According to DFT-r2SCAN, an O-on-F substitution (site 4 of 6) in InCrBF6 [P1] (8.33% O) has a cell parameter a of 4.766 angstrom, a b of 5.363 angstrom, a c-axis lattice parameter of 5.354 angstrom, a d_avg (doped site to nearest atom) of 1.383 angstrom and a ΔV_atom/V_atom of -11.46 %.
At the DFT-r2SCAN level, a Cu-on-Fe substitution (next to 8 Fe) in D03 Fe3Ge (1 in 24) shows a cell parameter a of 5.761 angstrom, a mean dopant–neighbour distance over the 8 closest atoms of 2.457 angstrom and a ΔV_atom/V_atom of 0.429 %.
At the DFT-r2SCAN level, AgZnGa [P3m1] shows a cell parameter a of 2.939 angstrom and a c-axis lattice parameter of 6.525 angstrom.
According to DFT-HSE06, a Ge-on-Ni substitution in Ba3NiO4 [R-3c] (1 in 4) has a cell parameter a of 7.801 angstrom, a c-axis lattice parameter of 16.99 angstrom, a mean dopant–neighbour distance over the 3 closest atoms of 1.849 angstrom and a ΔV_atom/V_atom of 1.196 %.
According to DFT-r2SCAN, AgCuIn2Se2Te2 [C2] has a cell parameter a of 8.656 angstrom, a b of 12.27 angstrom and a c-axis lattice parameter of 6.157 angstrom.
According to DFT-r2SCAN, B4NP2As [Cm] has a cell parameter a of 5.755 angstrom, a b of 3.015 angstrom, a c-axis lattice parameter of 10.57 angstrom, a crystal density of 3.632 g/cc, a mean nearest-neighbor separation of 1.802 angstrom and a conventional unit cell angle β of 104.6 degrees.
According to DFT-r2SCAN, TiMoWO9 [P4mm] has a cell parameter a of 3.788 angstrom, a c-axis lattice parameter of 11.75 angstrom, a crystal density of 4.643 g/cc, a mean nearest-neighbor separation of 1.834 angstrom and a Ti–neighbour distance averaged over the 5 closest atoms of 1.886 angstrom.
According to DFT-r2SCAN, a Hg-on-In substitution (site 1 of 2) in In2AlP3 [C2221] (1 in 8) has a cell parameter a of 5.747 angstrom, a b of 17.22 angstrom, a c-axis lattice parameter of 5.766 angstrom, a mean dopant–neighbour distance over the 4 closest atoms of 2.558 angstrom and a ΔV_atom/V_atom of -0.228 %.
At the r²SCAN+D3(BJ) level, a S-on-Te substitution in Nb3Te2 [I4/mmm] (1 in 10) shows a cell parameter a of 3.475 angstrom, a c-axis lattice parameter of 18.12 angstrom, a mean dopant–neighbour distance over the 5 closest atoms of 2.586 angstrom and a ΔV_atom/V_atom of -1.548 %.
When Mo3B2 (P4/mbm) is measured, a = 6.002, c = 3.146 Å (D5a, tetragonal). According to DFT-r2SCAN, Mo3B2 [P4/mbm] has a cell parameter a of 6.012 angstrom and a c-axis lattice parameter of 3.155 angstrom.
At the DFT-r2SCAN level, a Ge-on-P substitution (site 3 of 3) in Ga4Al3P7 [R3] (1 in 21) shows a cell parameter a of 10.25 angstrom, a c-axis lattice parameter of 9.477 angstrom, a mean dopant–neighbour distance over the 4 closest atoms of 2.406 angstrom and a ΔV_atom/V_atom of 0.655 %.
According to DFT-r2SCAN, an Ag-on-Pd substitution in CaPd2Zn2 [P4/mbm] (1 in 12) has a cell parameter a of 7.510 angstrom, a c-axis lattice parameter of 2.964 angstrom, a mean dopant–neighbour distance over the 12 closest atoms of 2.914 angstrom and a ΔV_atom/V_atom of 0.808 %.
According to DFT-PBEsol, a slab cut parallel to the (001) plane of MgTaGe (about 14 Å thick (on the ordered crystal's own axes)) has a cell parameter a of 3.966 angstrom, a mean nearest-neighbor separation of 2.756 angstrom and a vertical distance between the top and bottom atoms of 11.64 angstrom.
At the DFT-r2SCAN level, a Na-on-K substitution in KHClI [Pm] (1 in 8) shows a cell parameter a of 4.799 angstrom, a b of 4.602 angstrom, a c-axis lattice parameter of 6.667 angstrom, a mean dopant–neighbour distance over the 6 closest atoms of 3.249 angstrom and a ΔV_atom/V_atom of -2.558 %.
According to DFT-r2SCAN, RhPd2Cu9 [P4/mmm] has a cell parameter a of 3.657 angstrom and a c-axis lattice parameter of 11.04 angstrom.
At the r²SCAN+rVV10 level, CoPtSe4 [P2/m] shows a cell parameter a of 5.012 angstrom, a b of 3.622 angstrom, a c-axis lattice parameter of 6.302 angstrom, a crystal density of 8.274 g/cc, a mean nearest-neighbor separation of 2.395 angstrom and a conventional unit cell angle β of 90.66 degrees.
At the DFT-r2SCAN level, a Fe-on-Co substitution in FrCoF3 [P63/mmc] (1 in 6) shows a cell parameter a of 6.429 angstrom, a c-axis lattice parameter of 5.174 angstrom, a mean dopant–neighbour distance over the 6 closest atoms of 2.001 angstrom and a ΔV_atom/V_atom of -1.415 %.
According to DFT-PBEsol, a (10-10) film of MgLaPd2Ge2 (about 8 Å thick (on the ordered crystal's own axes)) has a cell parameter a of 4.329 angstrom, a b of 7.007 angstrom, a mean nearest-neighbor separation of 2.604 angstrom and a vertical distance between the top and bottom atoms of 6.098 angstrom.
At the DFT-HSE06 level, an Ag-on-Cu substitution in delafossite copper gallium oxide [R-3m] (14.3% Ag) shows a cell parameter a of 2.987 angstrom, a c-axis lattice parameter of 17.38 angstrom, a mean dopant–neighbour distance over the 2 closest atoms of 2.040 angstrom and a ΔV_atom/V_atom of 1.350 %.
At the DFT-r2SCAN level, a Cu-on-Mo substitution (site 1 of 2) in β-magnesium molybdate (1 in 4) shows a cell parameter a of 10.71 angstrom, a b of 8.700 angstrom, a c-axis lattice parameter of 6.952 angstrom, a mean dopant–neighbour distance over the 4 closest atoms of 1.789 angstrom and a ΔV_atom/V_atom of -3.468 %.
At the DFT-r2SCAN level, a Sn-on-Ag substitution in silver aluminum disulfide [P3m1] (1 in 9) shows a cell parameter a of 3.527 angstrom, a c-axis lattice parameter of 6.991 angstrom, a mean dopant–neighbour distance over the 4 closest atoms of 2.913 angstrom and a ΔV_atom/V_atom of 2.612 %.
According to DFT-r2SCAN, a W-on-Hf substitution in Hf3VC4 [Pm-3m] (1 in 12) has a cell parameter a of 4.520 angstrom, a mean dopant–neighbour distance over the 6 closest atoms of 2.195 angstrom and a ΔV_atom/V_atom of -1.267 %.
According to DFT-r2SCAN, ScInAl6N8 [C2/m] has a cell parameter a of 19.53 angstrom, a b of 2.957 angstrom, a c-axis lattice parameter of 5.097 angstrom and a conventional unit cell angle β of 94.96 degrees.
According to r²SCAN+D3(BJ), Zr2PS2 [R-3m] has a cell parameter a of 3.674 angstrom and a c-axis lattice parameter of 26.69 angstrom.